Ir2CrGaO8 (#71) / PBEsol+SOC (remark: doubtful: it includes the strain energy of another functional's geometry) / energy of mixing from IrGaO4 and IrCrO4 in the Cmmm structure: 43.65 meV/atom